## monoclinic InB$_2$N$_3$ [Cm]
GGA-PBE results
mean separation ⟨d⟩ between indium and its 3 closest neighbors: 2.150 Å